Calculations on the dissociation of Ta(NH3)Br3* into Ta(NH2)Br3* and H* on N-terminated ε-TaN(10-11) with rev-vdW-DF2 (remark: this method missed its lab check) yield an activation barrier from the adsorbed reactant of 1.02 eV. With HSE06 ΔSCF on r²SCAN+rVV10 geometries, we obtain for a surface Ga atom (bonded to 3 O, and to S of the adsorbate; level with the adsorbate-free surface's top heavy atom; one of 2 alike) beside reacted EtSH (split into C2H5S (on Ga) and H (on O)) on clean β-Ga2O3(010) surface (surface coverage 0.73 nm⁻²) (remark: its lab check passed, but had no case like this; the surface is metastable, as it has a lower form; its calibration, in a metal, may not carry over; other products may be lower) a core-level Ga 2p3/2 binding energy (from the vacuum level of the adsorbate-free surface, calibrated to one measured line) of 1123.02 eV. Calculations on dissociative ionization of gas-phase SnF(NH2) by electron impact to give Sn(NH2)⁺ + F + 2e⁻ with CCSD(T)//ωB97X-D3(BJ) (remark: not checked against measurements) yield a thermochemical threshold energy at 0 K of 11.86 eV. Calculations on polar orthorhombic (Pca21) Hf0.5Zr0.5O2 with Gd on 6.25% of the cation sites and compensating vacancies on 1.56% of the O sites (clamped to the polar phase's (001) plane at 0% biaxial strain, in its own lowest orientation, one quasi-random Hf15Zr15Gd2O63 cell) with HSE06 on r²SCAN+rVV10 geometries (remark: not checked against measurements; 4f levels left out) yield a highest filled level relative to the polar Pca21 film's (aligned at the anions) of 0.00 eV and a lowest empty level relative to the polar Pca21 film's (aligned at the anions) of 0.00 eV. With ωB97M-V//ωB97X-D3(BJ), we obtain for gaseous CdH2 (name: cadmium dihydride) (remark: not checked against measurements; the ion is at best metastable) an adiabatic electron affinity of -0.22 eV and an anion vertical detachment energy of 0.24 eV. With DD-PBE0 on HSE06 geometries, we obtain for the C_O-Si_Hf associate in m-hafnium oxide (q = +1, S = 1/2, 4-fold coordinated O site with a mean Hf–O distance of 2.20 Å, approximate C1 symmetry) (remark: this charge is never the stable one) a net spin on all the C atoms of 0.73 electrons, a net spin on all the Hf atoms of 0.04 electrons, a net spin on all the O atoms of 0.21 electrons and a net spin on all the Si atoms of 0.02 electrons. With harmonic transition-state theory on RPBE//rev-vdW-DF2, we obtain for the decomposition of surface-bound CHNH to surface-bound HCN and hydrogen adatom on Mo(111) a log10 of the forward rate constant in s⁻¹ (200 °C) of 4.4, a log10 of the forward rate constant in s⁻¹ (300 °C) of 5.9, a log10 of the forward rate constant in s⁻¹ (400 °C) of 7.0 and a log10 of the backward rate constant in s⁻¹ (300 °C, per site at unit coverages) of -0.9. Calculations on Cl at the coincidence interface of Ir(111) with bcc Ta(110) (areal solute density 1/0.77 nm⁻², commensurate 6:5 surface cells, θ = 19.5°, ε(Ta) = 0.8%, -1.3%) with DFT-r2SCAN (remark: this method missed its lab check; an idealized interface, with no sites tried inside the Ta; the conductor would break within itself first) yield a Rice-Wang change in the work of separation per solute atom (negative if embrittling) (solute on the Ir fracture surface) of -4.18 eV and a change in the work of separation per area (solute on the Ir fracture surface) of -0.87 J/m². Calculations on gaseous SnH2Et2 (name: diethyldihydridotin) with ωB97X-D3(BJ) yield a Sn-H distance (center to ligand) of 1.713 Å, a Sn-C distance (center to ligand) of 2.138 Å, a C-Sn-C angle of 108 degrees, a smallest C-Sn-H angle of 110 degrees, a largest C-Sn-H angle of 111 degrees and a H-Sn-H angle of 109 degrees. With r²SCAN-D4/SMD//B3LYP-D4 with no outer waters, we obtain for the aqueous equilibrium [AsO2(HO2)(OH)]⁻ + H2O2 ⇌ [AsO2(HO2)2]⁻ + H2O (ligand, in any protonation state: peroxide) (remark: not checked against measurements, and ωB97M-V/SMD's mean absolute error on binding constants is 8.1 log units) a log10 of the equilibrium constant at 25 °C of -2.4. Calculations on the etch step (*O)(*Si)(*SiCl)SiCl + Cl2(g) → (*O)(*Si)SiCl2 + *SiCl2 (Cl2 breaking the Si-Si dimer bond; O inserted in one of its back bonds) on Cl-terminated Si(100)-(2×1) (one Cl per dimer atom) (1.18 nm² surface cell) with HSE06-D3(BJ)//r²SCAN+rVV10 (remark: its k-points omit Γ, so the gap may be too wide; the molecule's second half may instead land elsewhere or escape) yield a theoretical gap of the thin slab with its surface states (with the products adsorbed) of 2.12 eV. Calculations on interstitial H near the interface of amorphous HfO2 on amorphous InGaZn4O7 (1.8 Å into the amorphous HfO2 from interface 1, bonded to 1 O at charge +1, bonded to 1 Ga + 1 Zn at charge -1) with DFT-HSE06 (remark: one site in one model) yield a net spin moment (charge state +1) of 0.00 μB, a length of the H atom's shortest bond, to O (charge state +1) of 0.989 Å and an intrinsic atomic orbital (IAO) charge of the H atom (charge state +1) of 0.35 e. Calculations on the reaction SiH2* → Si* + H2(g) (elimination from an adsorbed fragment; the group's H leaves with one of its own H atoms) bridging the two atoms of one dimer (Ge and Ge) on Ge(001)-(2×1):H surface, apart from the reacting sites (2.56 nm² surface cell) with r²SCAN+rVV10 (remark: not checked against measurements; a higher saddle may lie on the way; the saddle covers only part of the step) yield an activation barrier of 1.78 eV and a reverse barrier (from the adsorbed products) of 0.30 eV. With optB88-vdW//rev-vdW-DF2, we obtain for vtms adsorbed on Cu(111) (vtms: vinyltrimethylsilane, SiC5H12) (remark: the same calculation in rev-vdW-DF2 missed its lab check) an adsorption energy (negative if bound) of -0.66 eV and a formation energy (against CH4(g), SiH4(g) and H2(g)) of 2.42 eV. Calculations on CH2F2/Rh(111) with rev-vdW-DF2 (remark: this method missed its lab check) yield an adsorption energy (negative if bound) of -0.22 eV and a formation energy (against HF(g), CH4(g) and H2(g)) of 1.48 eV. With rev-vdW-DF2, we obtain for Al-terminated Al3Ti(110) with an adlayer of C2H5 (surface cell area 1.4 nm²) (remark: not checked against measurements) a mean formation energy per adsorbate (0.7 per nm², against CH4(g) and H2(g)) of 1.19 eV, a mean formation energy per adsorbate (2.9 per nm², against CH4(g) and H2(g)) of 1.13 eV, a mean formation energy per adsorbate (4.3 per nm², against CH4(g) and H2(g)) of 1.10 eV, a mean formation energy per adsorbate (5.0 per nm², against CH4(g) and H2(g)) of 1.15 eV, a mean formation energy per adsorbate (5.7 per nm², against CH4(g) and H2(g)) of 1.21 eV and a mean formation energy per adsorbate (6.4 per nm², against CH4(g) and H2(g)) of 1.28 eV. With ωB97M-V/C-PCM//B3LYP-D4 with no outer waters, we obtain for the aqueous equilibrium [WF4(OH)(H2O)] + HF ⇌ [WF5(H2O)] + H2O (remark: not checked against measurements, and ωB97M-V/SMD's mean absolute error on binding constants is 8.1 log units) a log10 of the equilibrium constant at 25 °C of 0.9. Calculations on a Zn atom (bonded to 4 O at 1.90 to 2.06 Å) (the lower in coupling of 2 such) in amorphous InGaZnO_x (In/Ga/Zn molar ratio 1/1/4) (quenched sample no. 2, free of defects) with LAK on r²SCAN geometries (remark: such values missed their lab check; a learned potential made the glass) yield a quadrupole coupling C_Q of ⁶⁷Zn of -25.2 MHz. Calculations on a N3≡Si• dangling bond near the Si3N4/Al0.25Ga0.75N polar-face interfaces (1.0 Å into the amorphous Si3N4 from interface 2, the N face, (000-1), of Al0.25Ga0.75N against Si3N4, total charge 0, reaction: Si• + H2O → Si-OH + H) with DFT-r2SCAN (remark: one path at one site in one model; the released atom ends up bonded, not free; not checked against measurements) yield a forward barrier of 1.10 eV, a reverse barrier of 0.79 eV and a reaction energy (final less initial state) of 0.31 eV. Calculations on a gain peak (mostly the O-H stretch of weakly hydrogen-bonded OH bonded to Si) in the infrared difference spectrum (after less before, reacting groups only, field normal to the surface, 20 cm-1 line width) of the step O-H* + SiMe2(NMe2)2 → O-SiMe(NMe2)2* + CH4 on α-cristobalite SiO2(101) with 4.9 single silanols per nm² (1.6 nm² cell) with r²SCAN+rVV10 (remark: not checked against measurements; the product may have lower forms) yield an infrared intensity gained (per cell, as that of one line of the same height) of 10 km/mol. With HSE06 on r²SCAN geometries, we obtain for an O atom (bonded to 2 In and 1 Zn at 2.04 to 2.09 Å) in non-crystalline In-Zn oxide of metal composition In:Zn = 1:2 (quenched sample no. 1, free of defects) (remark: such values missed their lab check; a learned potential made the glass) a quadrupole coupling C_Q of ¹⁷O of 4.85 MHz. With DFT-r2SCAN, we obtain for amorphous Ru72B28 (without spin, neighbours within 0.45 Å of the summed covalent radii) (remark: a learned potential made the glass) a mean number of B neighbours of B of 0.38, a mean number of Ru neighbours of B of 7.08, a mean number of B neighbours of Ru of 2.72 and a mean number of Ru neighbours of Ru of 10.45. Calculations on the reaction La-O + NH3 → La-NH2 + H-O of one molecule with one La-O bond in a-LaAlO3 (one typical site: 2.33 Å bond, attacked La with 7 O neighbors, leaving O with 1 Al and 2 La neighbors, angles to the bond 98° and 131°) with r²SCAN+rVV10 (remark: this method missed its lab check on reaction energies; a learned potential made the glass; other bonds change too; the search is unsure in glasses with a metal) yield a reaction energy (from the free gas and the empty glass, negative if favourable) of 1.21 eV. With r²SCAN ΔSCF on HSE06 geometries, we obtain for an O atom (bonded to 3 Al at 1.75 to 1.98 Å; 2.6 Å from the defect's centre; 5.8 Å into the amorphous Al2O3 from the interface) at an O vacancy (charge 0; 4.5 Å into the amorphous Al2O3 from the interface) in a stack of Al2O3 on cation-terminated In0.5Ga0.5As(001) (remark: atoms' shifts narrowly missed their lab check; one small model of the interface; the alloy is an ordered stand-in) a core-level O 1s binding-energy shift (relative to the mean line inside the amorphous Al2O3 without the defect) of -0.40 eV.